DFT results

Within DFT-PBEsol, L10 PdAu (P4/mmm) is found to have an a of 2.816 Å and a cell parameter along the c axis of 3.963 Å. Within PET-OMat-S (machine-learned potential), orthorhombic ordered PbTe0.5Se0.5 (110) (Pmc21) (16.1 Å thick film) is found to have a specific surface energy of 0.13 J/m^2. Within DFT-PBEsol, monoclinic Rb4PdPtC4 (C2/m) is found to have a G_Hill of 16.32 GPa, a VRH Young's modulus of 42.77 GPa, a maximum zone-centre phonon frequency ω_max of the modelled cell of 1819 cm⁻¹, an alloy formation enthalpy from the P-3m1 parent compounds Rb2PdC2 and Rb2PtC2 of 0.248 meV/atom, a ν_H of 0.310 and a polycrystalline longitudinal sound velocity of 3.649 km/s. MgCu (P4mm) was studied in DFT-PBEsol, where its a equals 3.090 Å and its cell parameter along the c axis equals 9.775 Å. Within DFT-PBEsol, cubic palladium (111) (Fm-3m) (11.2 Å thick film) is found to have a DOS near E_F (about ±0.2 eV) of 2.221 states/eV per atom. Within DFT-r2SCAN, W substituting for Nb in rhombohedral KNbO3 (R3m) (1 in 7) (remark: doubtful) is found to have a substitutional energy of 2.50 eV. A neutral lattice vacancy (V_Zr) in alpha-zirconium (36-atom supercell, elemental reference states) was studied in DFT (LDA) (remark: doubtful: it includes the strain energy of another functional's geometry), where its defect formation enthalpy ΔH_f equals 2.46 eV. In experiments on Zr (β (bcc), Im-3m), the vacancy formation energy is 1.75 eV. Within PW91, MnP-type iridium monosilicide is found to have a DOS near E_F (about ±0.2 eV) of 0.400 states/eV per atom. monoclinic Nb2TiC3 (C2/m) was studied in DFT-PBE, where its a equals 5.431 Å, its unit-cell parameter b equals 9.414 Å and its cell parameter along the c axis equals 3.138 Å. Within PET-MAD-S 1.6+D3(BJ) (machine-learned potential), orthorhombic ordered Ba0.5Sr0.5Si2 (110) (C2221) (13.3 Å thick film) is found to have a specific surface energy of 0.97 J/m^2. monoclinic ordered Mg0.6Zn0.4O (100) (C2/m) (17.3 Å thick film) was studied in DFT-PBEsol, where its VBM depth below vacuum equals 4.18 eV. Within DFT (LDA), orthorhombic ordered W0.75Mo0.25Si2 (Cmmm) is found to have a DOS near E_F (about ±0.4 eV) of 0.132 states/eV per atom.